Calculated properties

With r²SCAN, we obtain for BBe2FO3 [#167] a bulk modulus of 132 GPa. Calculations on Ge8NiTh4(110) [#25] (no spin) with r²SCAN yield a surface formation energy of 1.14 J m⁻². Calculations on LiClO4 [Pnma] with HSE06 yield a theoretical smallest direct band-gap energy Eg,dir of 8.39 eV. Calculations on MgHfO3 (magnesium hafnate) [#161] with G₀W₀@r²SCAN, before the exciton yield a theoretical G₀W₀ quasiparticle gap (excitonic effects neglected) of 7.66 eV. In experiments on CdS (P63mc), the shear modulus is 15 GPa (hexagonal, 293 K, polycrystal average from single-crystal data) and the Young's modulus is 42 GPa. With r²SCAN, we obtain for wurtzite cadmium(II) sulfide [#186] a modulus of rigidity of 17 GPa and an E of 46.5 GPa. With r²SCAN, we obtain for the (110) surface of W3P [I-42m] an electron work function of 4.18 eV. Calculations on OPb3Zr5 [#193] with r²SCAN yield a bulk modulus of 119 GPa. With PBEsol+DMFT at 600 K with a fixed double counting, we obtain for Mg6Ni [P-1] a smaller of the magnetic-ion shares of the valence and conduction band edge states in DMFT, taken as 0 when no gap exists or a wide band sets it of 0.00 %.